Computed values

* ZrTeS$_2$ [Pm]: HSE06+D3(BJ) (remark: doubtful) calculated direct band gap 0.655 eV
* BiLi$_3$O$_4$ [I$\bar{4}$2m]: DD-r2SCANH calculated direct band gap 3.870 eV
* ordered Ga$_{0.25}$Al$_{0.75}$P$_{0.75}$As$_{0.25}$ [R3m]: DFT (r2SCAN) calculated direct band gap 1.644 eV
* layered lithium niobite: B3PW91 calculated direct band gap 2.871 eV
* Zr3TiS8 [R-3m]: DFT-LDA calculated direct band gap 0.452 eV
* Si2CN4 [Aea2], +1% uniaxial strain along [010]: DD-RSH-CAM calculated direct band gap 7.478 eV
* ordered Cs$_{0.75}$Na$_{0.25}$NbO$_3$ [Im$\bar{3}$m]: hybrid DFT (HSE06) calculated direct band gap 2.627 eV
* Al$_6$Sb$_5$As [Cm]: HSE06@PBE calculated direct band gap 1.669 eV